face-centered cubic iridium, dilute In solute by r²SCAN (remark: it replaces Ir) → heat of solution ΔH_sol from the pure element 0.44 eV, dissolution energy at saturation 0.86 eV, ΔV 4.6 Å³ per solute atom, strongest solute–vacancy binding energy among neighboring sites 0.19 eV
Al1 O4 Si1 Tl1 [Pnma], Tl vacancy, under the most favorable growth conditions for the defect by r2SCAN with HSE06 band edges (remark: further charges may be stable) → ΔEf(q = 0) with the Fermi energy at the VBM 1.93 eV, ΔEf(q = -1) with the Fermi energy at the VBM 3.22 eV
As2 Co2 La1(101) [I4/mmm], terminated by As over Co by r²SCAN → out-of-plane displacement of outer arsenic atoms (positive away from the slab centre) 0.05 Å
Cr1 Mn1 O6 Y2(010) [P2_1/c], terminated by 2 O over Y, pattern: 1 of 2 that end so by r2SCAN+U → out-of-plane displacement of outer oxygen atoms (positive away from the slab centre) -0.21 Å
gallium(II) sulfide [P-6m2], H at an interstitial site by r2SCAN+rVV10 with HSE06 band edges → E_ZPL (hole capture, initial charge 0) 1.50 eV, dFC (hole capture, initial charge state 0) 1.76 eV
As1 S3 Sc1(103) [Pnma], terminated by S over As, S, 2 S, S, ScS and ScAs by r2SCAN+rVV10 → surface formation energy 0.26 J/m2
Al1 In1 P2(001) [P-4m2], terminated by half a layer of In over P by r²SCAN → theoretical surface bandgap Eg 1.32 eV
CsAs2Se3 [Pnma], F on Se's site, site 8d at 0.12 0.51 0.34 by r2SCAN+rVV10 with HSE06 band edges → E_ZPL (hole capture, initial charge 0) 1.30 eV, dFC (hole capture, initial charge state 0) 0.77 eV, average phonon energy for hole capture in charge state 0 13 meV, lower limit of the Huang-Rhys parameter for hole capture at q = 0 60.2, classical hole capture barrier from the configuration coordinate diagram (initial charge 0) 0.09 eV, luminescence band maximum for radiative capture of a hole by the defect with charge 0 0.52 eV
As1 Ba4 O1 [Cm] by r2SCAN+rVV10 → layer thickness between outermost atomic planes 6.70 Å, bulk interlayer spacing 8.96 Å, shortest interlayer contact 4.53 Å
Ge2 Sc5 Te2(001) [Cmce], terminated by 2 Sc over Ge by r²SCAN → isotropic surface stress f (tensile positive) 0.3 N/m
olivine-type Mg2SiS4 [Pnma], Al on Si's site, in the growth that favours it most by r2SCAN with HSE06 band edges (remark: further charges may be stable) → ΔEf(q = +2) with the Fermi energy at the VBM 1.19 eV, ΔEf(q = +1) with the Fermi energy at the VBM 1.16 eV, ΔEf(q = 0) with the Fermi energy at the VBM 1.10 eV, ΔEf(q = -1) with the Fermi energy at the VBM 1.80 eV
Fe1 N2 W1(0001) [P6_3/mmc], terminated by half a layer of Fe over N by r²SCAN → out-of-plane displacement of outer iron atoms (positive away from the slab centre) -0.25 Å